Computed values

Formula, System, Functional, Remark, Number of free carriers per dopant in the host's bands
4H-SiC (P63mc) with S on 2.78% of the Si sites (1.3×10²¹ cm⁻³), "periodic array of neutral dopants, site beside 4 C (hexagonal), at the undoped r2SCAN lattice, site symmetry m, no spin-orbit coupling", LAK on r²SCAN geometries, "not checked against measurements; another form is close in energy, and other methods may prefer it; one dopant per cell can't show mixed charge states", 0.00